We ran DFT-r2SCAN on tetragonal PtRb$_4$O$_4$ (No. 87) and found that its calculated band-gap energy is 0.00 eV.

When monoclinic MoCsP$_2$O$_7$ (No. 14) is calculated with r2SCAN+U, the calculated band-gap energy is 4.37 eV.

When tetragonal ordered Ba$_{0.5}$Ca$_{0.5}$NiSi (No. 99) is calculated with r2SCAN+rVV10, the stiffness matrix element C$_{11}$ is 108 GPa, the stiffness matrix element C$_{12}$ is 5.9 GPa, the stiffness matrix element C$_{13}$ is 20.0 GPa, the stiffness matrix element C$_{33}$ is 25.7 GPa, the stiffness matrix element C$_{44}$ is 19.6 GPa and the stiffness matrix element C$_{66}$ is 27.2 GPa.

When triclinic NbMgYBaO$_6$ (No. 1) is calculated with DFT-r2SCAN, the mean atoms-in-molecules (AIM) basin volume for Ba is 20.5 Å³, the mean atoms-in-molecules (AIM) basin volume for Y is 13.3 Å³, the mean atoms-in-molecules (AIM) basin volume for Mg is 4.7 Å³, the mean atoms-in-molecules (AIM) basin volume for Nb is 8.9 Å³ and the mean atoms-in-molecules (AIM) basin volume for O is 13.4 Å³.

We ran r2SCAN+rVV10 on orthorhombic BiBa$_4$AsO (No. 63) and found that its ratio of bulk modulus to shear modulus is 1.85, its longitudinal sound velocity v$_L$ is 3.40 km/s, its transverse acoustic velocity is 1.90 km/s, its Debye sound velocity v$_D$ is 2.12 km/s, its Debye temperature is 193 K and its amorphous limit of the lattice thermal conductivity is 0.38 W/m·K.

We ran r2SCAN+rVV10 shifted to the HSE06 gap on PbTcO4Cl (C2/m) and found that its zero-frequency electronic refractive index is 2.11, its high-frequency dielectric constant ε$_∞$ is 4.44, its RI at 589 nm is 2.22, its double refraction at long wavelengths is 0.137, its 589 nm birefringence is 0.168 and its reciprocal dispersive power is 12.

We ran r2SCAN+rVV10 on triclinic C$_{28}$H$_{30}$N$_4$O$_{14}$S$_2$ (No. 2) and found that its hole effective mass along a direction 7° from [110] is 19 m₀ and its m* of holes at 19° from the c-axis is 34 m₀.

We ran DFT-r2SCAN on trigonal PdZnCdF$_6$ (No. 163) and found that its energy separation to the next valence band of the same spin is 0.00 eV.

We ran DFT-r2SCAN on orthorhombic Ga$_2$CuY$_3$ (No. 62) and found that its number of electrons in occupied 4p states per Ga atom is 2.7 and its normalized first moment of the occupied Ga 4p projected density of states about E$_F$ is -1.54 eV.

We ran r2SCAN+rVV10 on monoclinic TbCeRb$_2$Se$_4$ (No. 10) and found that its m$_e$*[010] is 1.6 m₀, its m$_e$* at 10° from [101] is 1.7 m₀ and its m$_e$* at 3° from [10−1] is 1.9 m₀.

We ran DFT-r2SCAN on hexagonal IrLaGe (No. 194) and found that its width of the photon-energy range with hyperbolic dispersion is 0.00 eV and its avg. Im ε$_{inter}$ for λ from 800 to 2500 nm is 34.

We ran DFT-r2SCAN on orthorhombic Ca$_2$Sr (No. 71) (remark: metallic, and in good metals electrons carry most of the heat) and found that its ratio of bulk modulus to shear modulus is 1.96, its longitudinal sound velocity v$_L$ is 3.65 km/s, its transverse acoustic velocity is 2.01 km/s, its Debye sound velocity v$_D$ is 2.24 km/s, its Debye temperature is 184 K and its amorphous limit of the lattice thermal conductivity is 0.33 W/m·K.

We ran DFT-r2SCAN on tetragonal Zn$_2$Ca$_3$ (No. 136) and found that its average Ca Bader charge is 1.14 e and its average Zn Bader charge is -1.71 e.

When orthorhombic Pb$_2$Cs$_3$Cl$_4$F$_3$ (No. 44) is calculated with r2SCAN shifted to the HSE06 gap + SOC, the zero-frequency electronic refractive index is 1.77, the high-frequency dielectric constant ε$_∞$ is 3.14, the RI at 589 nm is 1.83, the double refraction at long wavelengths is 0.170, the 589 nm birefringence is 0.224 and the reciprocal dispersive power is 15.

When tetragonal double perovskite WCdSr$_2$O$_6$ (No. 87) is calculated with DFT-r2SCAN, the hydrostatic pressure coefficient of the energy gap is -1.9 meV/GPa, the calculated band-gap deformation potential dE_g/d ln V is 0.25 eV, the calculated a$_V$ (lowest direct gap) is 0.25 eV and the bulk modulus B is 135 GPa.

We ran DFT-r2SCAN on ScNb2C3 (Pnma) and found that its elastic shear modulus is 201 GPa, its Young modulus is 482 GPa, its Poisson's ratio ν is 0.20, its mass density is 6.42 g/cc, its bulk modulus B is 266 GPa and its elastic anisotropy (universal index) is 0.04.

We ran DFT-HSE06 on monoclinic HgLaO$_2$Cl (No. 11) and found that its calculated E$_g$ (direct) is 4.53 eV, its calculated E$_g$ (with SOC) is 4.26 eV and its calculated lowest direct bandgap including spin-orbit interaction is 4.53 eV.

When Ca2Au3Sb (Fmmm) is calculated with DFT-r2SCAN, the partial DOS of Ca 3d states at E$_F$ per eV and Ca atom is 0.33, the partial DOS of Au 5d states at E$_F$ per eV and Au atom is 0.070, the partial DOS of Sb 5s states at E$_F$ per eV and Sb atom is 0.022 and the partial DOS of Sb 5p states at E$_F$ per eV and Sb atom is 0.41.

We ran DFT-r2SCAN on monoclinic MoMnRb$_2$N$_4$ (No. 5) and found that its partial DOS of Mn 3d states at E$_F$ per eV and Mn atom is 0.37, its partial DOS of Mo 4d states at E$_F$ per eV and Mo atom is 0.15 and its partial DOS of N 2p states at E$_F$ per eV and N atom is 0.086.

When Ba2La3Te6 (C2/m) is calculated with r2SCAN+rVV10 (remark: metallic, and in good metals electrons carry most of the heat), the ratio of bulk modulus to shear modulus is 1.83, the longitudinal sound velocity v$_L$ is 3.31 km/s, the transverse acoustic velocity is 1.86 km/s, the Debye sound velocity v$_D$ is 2.07 km/s, the Debye temperature is 179 K and the amorphous limit of the lattice thermal conductivity is 0.33 W/m·K.

When triclinic WTa$_4$Ti$_2$ (No. 2) is calculated with DFT-r2SCAN, the spectral reflectance R(λ) at 450 nm is 48 %, the spectral reflectance R(λ) at 550 nm is 48 %, the spectral reflectance R(λ) at 633 nm is 54 % and the spectral reflectance R(λ) at 650 nm is 56 %.

We ran r2SCAN+rVV10 on orthorhombic GaInBa$_2$S$_5$ (No. 36) and found that its energy above hull (E$_{hull}$) is 29 meV per atom, its E$_{coh}$ is 4.44 eV/atom and its mass density is 4.53 g/cc.

We ran r2SCAN shifted to the HSE06 gap on monoclinic RhZn$_2$F$_8$ (No. 12) and found that its calculated E$_{onset}$ − E$_g$ is 0.12 eV, its direct absorption onset at α = 10 μm⁻¹ is 2.40 eV, its α at 589 nm (direct transitions only) is 0.00 per μm and its η$_{max}$ of an ideal 0.5 μm thick solar cell (direct transitions only) is 7.9 %.

When monoclinic IrBi₂NaO₆ (P2₁/c) is calculated with DFT-HSE06, the max. abs. magnetic moment per Ir atom (within atomic spheres) is 0.81 Bohr magnetons and the max. abs. magnetic moment per O atom (within atomic spheres) is 0.24 Bohr magnetons.

When rhombohedral RuNbTe (No. 166) is calculated with r2SCAN+rVV10, the number of electrons in occupied 5p states per Te atom is 4.2 and the normalized first moment of the occupied Te 5p projected density of states about E$_F$ is -3.69 eV.

When CeZrGe2O8 (I-4m2) is calculated with r2SCAN + SOC, the magnitude of the valence-band spin splitting is 0.00 meV and the conduction-band spin splitting Δ$_c$ is 20 meV.

When rhombohedral In$_4$ScLiS$_8$ (No. 160) is calculated with DFT-r2SCAN, the m$_h$ (∥ ab) is 1.5 m₀ and the effective mass of holes in the c direction is 3.0 m₀.

We ran r2SCAN+rVV10 shifted to the HSE06 gap on Rb2GeTeSe2 (C2/m) and found that its refractive index n$_b$ at 589 nm is 2.18, its refractive index at 589 nm in a direction 49° from the a axis is 2.32 and its refractive index (589 nm, 14° from c) is 2.55.

When tetragonal Ir$_4$Zr$_3$Li (No. 139) is calculated with DFT-r2SCAN, the bare conduction-electron plasma energy E$_p$ is 5.08 eV, the minimum Drude plasma frequency over polarization directions is 3.62 eV, the energy of the lowest plasmon mode is 13.92 eV, the localized surface plasmon resonance quality factor −ε$_1$/ε$_2$ at 633 nm is 0.05, the solar absorptance at zero transmittance is 41 % and the T$_{vis}$ of a 10 nm film is 24 %.

When trigonal CdMg$_2$O$_3$ (No. 164) is calculated with DFT-r2SCAN, the electron effective mass is 0.34 m₀.

We ran DFT-r2SCAN on HfZr2Ru3 (P-3m1) and found that its shortest Zr–Ru distance is 2.80 Å and its shortest Hf–Ru distance is 2.81 Å.

When SrSc2O4 (C2/c) is calculated with DFT-r2SCAN, the electron effective mass along a direction 5° from the reciprocal axis c* is 2.5 m₀, the m$_e$*[010] is 2.7 m₀ and the m$_e$* at 5° from a is 11 m₀.